DFT results

bixbyite In₂O₃ (Ia3̄, cubic), Mg incorporated on the In sublattice (MgIn), 6-coordinate In site, mean In–O bond length 2.19 Å, spin-only moments 1 μB (charge 0) and 0 μB (charge -1), charge -1 in a higher-lying local minimum / HISS + one-dimensional multiphonon theory with HSE06 coupling (remark: the same atoms are lower as another defect; the carrier changes its orbital on the way; such values missed their lab check badly, and real capture can be far faster) / direct multiphonon capture cross-section at 300 K (electron capture at charge 0): 1.4e-18 cm²
bond-breaking step that turns adsorbed SiH₃I into adsorbed SiH₂I plus hydrogen adatom on Co/Si-terminated CoSi₂(110) / harmonic transition-state theory on r²SCAN+rVV10//rev-vdW-DF2 (remark: the same calculation in rev-vdW-DF2 missed its lab check on barriers; it probably has a faster way to split) / log10 of the forward rate constant in s⁻¹ (200 °C): 13.0 / log10 of the forward rate constant in s⁻¹ (300 °C): 13.1 / log10 of the forward rate constant in s⁻¹ (400 °C): 13.1 / log10 of the backward rate constant in s⁻¹ (300 °C, per site at unit coverages): 11.8 / log10 of the reaction probability per collision from the gas (300 °C): 0.0
SiH3[N(CH3)2] adsorbed on clean RuO₂(110), not dissociated, surface concentration 0.85E14 cm-2 / vdW-DF2 (remark: at best metastable, as a reacted form is lower in r2SCAN+rVV10) / shortest bond from adsorbate N to surface Ru: 2.45 Å
Langmuir–Hinshelwood step Ir(CH₂CHCH₂)(CO)₃* + O* → Ir(CH₂CHCH₂)(CO)₂* + CO₂* on the (211) surface of Ir precovered with 7.7 O per nm², slab cell with a surface area of 1.82 nm² / harmonic transition-state theory on RPBE//rev-vdW-DF2 (remark: an adsorbed state may be short-lived; it may split as it lands; the barrier may be too high, as the path starts above the reactants' lowest state; a lower path, on which other bonds change too, may exist; may be too fast, as any rise to the separated fragments isn't counted) / log10 of the forward rate constant in s⁻¹ (200 °C, per site at unit coverages): -4.8 / log10 of the forward rate constant in s⁻¹ (300 °C, per site at unit coverages): -1.8 / log10 of the forward rate constant in s⁻¹ (400 °C, per site at unit coverages): 0.2
Zn2SnO4 (P4122) with W on 3.12% of the Zn sites (7.7×10²⁰ cm⁻³), periodic array of neutral dopants, site beside 6 O, at the undoped r2SCAN lattice, site symmetry 2, no spin-orbit coupling / r2SCAN (remark: not checked against measurements) / shift of the valence band edge on doping (aligned at the host's cores): -0.026 eV / spectral weight kept by the valence band edge: 89 % / share of the valence band edge on W: 0.1 % / spin splitting of the valence band edge (minority minus majority): 0.006 eV / shift of the conduction band edge on doping (aligned at the host's cores): -0.039 eV / spectral weight kept by the conduction band edge: 92 %
zinc-blende GaAs (F-43m), S on As's site next to Zn on Ga's site, charge 0, atom: Zn with 3 As at 2.43 Å and 1 S at 2.50 Å, part of the defect / PBEsol ΔSCF on r²SCAN geometries (remark: such values missed their lab check, which had only other elements; one k-point can split like atoms by about 0.3 eV) / core-level Zn 2p binding-energy shift (relative to Zn on Ga's site at charge -1): 0.48 eV
first-order saddle point on the gas-phase protolysis pathway from In(CH₃)₃ + H₂O₂ to In(CH₃)₂(OOH) + CH₄, singlet-state reaction / ωB97X-D3(BJ) / In-C distance (breaking bond): 2.40 Å / In-C Mayer bond order (breaking bond): 0.56 / H-O distance (breaking bond): 1.21 Å / H-O Mayer bond order (breaking bond): 0.47 / In-O distance (forming bond): 2.28 Å / In-O Mayer bond order (forming bond): 0.35
baddeleyite (ZrO₂), Nb incorporated on the Zr sublattice (NbZr), charge 0, spin 1/2, about C1 symmetry, nucleus: Nb with 7 O at 2.00 to 2.27 Å, part of the defect and with the most spin / PBEsol on HSE06 geometries / net spin on the atom (in its Voronoi cell): 0.658 electrons